Task: estimate the r2SCAN+rVV10 result for AsN₂H₆ (space group P-1).
Answer: electron density-of-states effective mass 1.9 m0, N_c at 300 K 6.8e+19 cm^-3, energy offset of the second conduction band from the first 2.98 eV, hole effective mass m_p* 0.27 m0, m*_DOS,h 3.1 m0 and effective density of states in the valence band at 300 K 1.4e+20 cm^-3

Q: What does DFT (r2SCAN) give for BaSr₂Sn₆ (space group P6/mmm)?
A: The CIE 1976 lightness is 77, the a* value is 1, the CIELAB b* is 7 and the CIELAB chroma C* is 8.

Task: estimate the DFT (r2SCAN) result for AcReH₉ (space group P6₃/mmc).
Answer: distance between the nearest rhenium and hydrogen atoms 1.72 Å and distance between the nearest actinium and hydrogen atoms 2.56 Å

Task: estimate the DFT (r2SCAN) result for Ti₃NbMn₂ (space group P4/mmm).
Answer: 450 nm reflectance 54 %, 550 nm reflectance 52 %, 633 nm reflectance 53 % and 650 nm reflectance 54 %

Q: What does DFT (r2SCAN) give for Sr2Au3ZnGa4 (space group P-4m2)?
A: The density of states at the Fermi energy including spin-orbit interaction is 0.40 per eV per atom.

Task: estimate the r2SCAN+U shifted to the HSE06 gap result for CsCrP2O7 (space group P21/c).
Answer: RI at 589 nm (34° from the c axis) 1.68, refractive index at 589 nm in a direction 49° from the a axis 1.70 and refractive index at 589 nm for light polarized along b 1.71

Task: estimate the DFT (r2SCAN) result for Heusler Co₂ZrSn (space group Fm-3m).
Answer: G-modulus 87.4 GPa, modulus of elasticity 222 GPa, Poisson coefficient 0.27, calculated density 8.87 g/cm3, bulk modulus 162 GPa and universal elastic anisotropy index 0.18
Experimentally, it has a density of 8.99 g/cm³ (AlCu2Mn type, X-ray density).

Q: What does DFT (r2SCAN) give for Zr4GaC2Sb (space group P-6m2)?
A: The number of 4d electrons per zirconium atom in filled states is 2.9, the number of 4s electrons per gallium atom in filled states is 1.3, the normalized first moment of the occupied Ga 4s projected density of states about E_F is -5.75 eV, the number of 4p electrons per gallium atom in filled states is 2.2, the normalized first moment of the occupied Ga 4p projected density of states about E_F is -1.81 eV and the number of 2p electrons per carbon atom in filled states is 3.3.

Q: What does DFT (r2SCAN) give for BaYSi₄ (space group Pbam)?
A: The ε″ (interband, 3 eV) is 9.6 and the ε″ (interband, 5 eV) is 7.4.

Task: estimate the DFT (r2SCAN) result for Ta₂VMo₆ (space group C2/m) (remark: metallic, and in good metals electrons carry most of the heat).
Answer: ratio of bulk modulus to shear modulus 2.45, longitudinal speed of sound 5.79 km/s, shear wave velocity 2.97 km/s, average sound speed v_avg 3.33 km/s, Debye temperature (Θ_D) 395 K and minimum lattice thermal conductivity 1.0 W/(m·K)

Q: What does DFT (r2SCAN) give for RbCaCuH4 (space group P21/m)?
A: The E_form is -0.4 eV/atom.

Task: estimate the DFT (r2SCAN) result for W₆Mo (space group R-3).
Answer: average partial charge on tungsten by Bader partitioning -0.03 e and average partial charge on molybdenum by Bader partitioning 0.16 e

Q: What does r2SCAN+U+rVV10 shifted to the HSE06 gap give for VO(SeO₃)·H₂O (space group P-1)?
A: The optical absorption edge at 1 μm⁻¹ (direct transitions only) is 3.87 eV, the calculated absorption onset relative to the band gap is 0.13 eV, the optical absorption edge at 10 μm⁻¹ (direct transitions only) is 5.48 eV, the optical absorption coefficient for vertical transitions at a wavelength of 589 nm is 0.00 per μm and the theoretical maximum power conversion efficiency of a 0.5 μm thick solar cell from direct absorption is 0.2 %.

Task: estimate the r2SCAN+rVV10 result for LiMn₂ZrSe₆ (space group P-3m1).
Answer: mean Li Bader volume 3.6 Å^3, mean Mn Bader volume 10.8 Å^3, mean Zr Bader volume 13.0 Å^3 and mean Se Bader volume 29.3 Å^3

Task: estimate the DFT (r2SCAN) result for Pt3In4 (space group R-3m).
Answer: G-modulus 20.8 GPa, modulus of elasticity 58.9 GPa, Poisson coefficient 0.41, calculated density 11.8 g/cm3, bulk modulus 111 GPa and universal elastic anisotropy index 5.0

Q: What does DFT (r2SCAN) give for ordered NiGe₀.₁₂₅Si₀.₈₇₅ (space group P-1)?
A: The plasma frequency ω_p is 4.81 eV, the square root of the mean-square Fermi velocity is 6.51 ×10⁵ m/s, the ρ_0 × λ is 14.6 ×10⁻¹⁶ Ω m², the lowest Drude plasma frequency is 4.44 eV, the largest principal value of ω_p is 5.00 eV and the resistivity × MFP along the best axis is 13.2 ×10⁻¹⁶ Ω m².

Q: What does DFT (r2SCAN) give for LaPd₂Ge₂ (space group I4/mmm)?
A: The Ge quadrupolar coupling magnitude is 30.8 MHz and the frequency of the uppermost Ge NQR line is 5.13 MHz.

Q: What does DFT (r2SCAN) give for K4Sc3US8 (space group R-3m)?
A: The plasma frequency ω_p is 0.44 eV, the square root of the mean-square Fermi velocity is 1.59 ×10⁵ m/s, the ρ_0 × λ is 427 ×10⁻¹⁶ Ω m², the lowest Drude plasma frequency is 0.27 eV, the largest principal value of ω_p is 0.50 eV and the resistivity × MFP along the best axis is 328 ×10⁻¹⁶ Ω m².

Task: estimate the DFT (r2SCAN) result for Ag₂Zn₉In (space group R-3m).
Answer: E_form 0.0 eV/atom

Task: estimate the DFT (r2SCAN) result for CmPt₂ (space group Fd-3m).
Answer: 450 nm reflectance 58 %, 550 nm reflectance 53 %, 633 nm reflectance 57 % and 650 nm reflectance 57 %

Task: estimate the r2SCAN shifted to the HSE06 gap result for Sc7Cl12 (space group R3).
Answer: ordinary refractive index at 589 nm 2.88 and real part of the refractive index for E ∥ c at 589 nm 2.39

Task: estimate the DFT (r2SCAN) result for Li₂MnHf₂Se₆ (space group C2/m).
Answer: cell volume per atom 22 A^3/atom

Task: estimate the hybrid DFT (HSE06) result for Rb₃Fe₂S₄ (space group Pnma).
Answer: calculated min. direct gap 2.47 eV

Q: What does DFT (r2SCAN) give for Ta₃Mo₂B₆ (space group Cmmm)?
A: The K_0 is 314 GPa.

Task: estimate the DFT (r2SCAN) result for Y2ScAu2 (space group P4/mbm).
Answer: on-site magnetic moment m_Y 0.10 μ_B, on-site magnetic moment m_Sc 0.42 μ_B and on-site magnetic moment m_Au 0.04 μ_B

Task: estimate the r2SCAN+rVV10 result for BaCa₂Bi₂ (space group P-3m1).
Answer: cell volume per atom 40 A^3/atom

Q: What does DFT (r2SCAN) give for Sr2Pt4AuSn3 (space group P-4m2)?
A: The ε_1 at 633 nm is -5.6 and the imaginary part of the dielectric constant at a wavelength of 633 nm is 11.

Q: What does r2SCAN+rVV10 give for Cs₃Pu₂ZrTe₆ (space group C2/m)?
A: The Pu-site μ_spin magnitude (incl. SOC) is 4.91 μ_B and the Zr-site μ_spin magnitude (incl. SOC) is 0.34 μ_B.

Task: estimate the DFT (r2SCAN) result for Na₃Mg₂NpSe₆ (space group C2/m).
Answer: electron density-of-states effective mass 6.2 m0, N_c at 300 K 3.8e+20 cm^-3, E(next same-spin CB) − E(lowest CB) 0.00 eV, hole effective mass m_p* 5.9 m0, m*_DOS,h 6.7 m0 and effective density of states in the valence band at 300 K 4.4e+20 cm^-3

Q: What does hybrid DFT (HSE06) give for In2AlN3 (space group Cmc21)?
A: The calculated energy gap is 2.1 eV.

Task: estimate the r2SCAN+rVV10 result for Cs₃Y₂PaSe₆ (space group C2/m).
Answer: DOS at the Fermi level 0.49 per eV per atom

Task: estimate the DFT (r2SCAN) result for YAu3Ga3 (space group P21/m).
Answer: K_0 104 GPa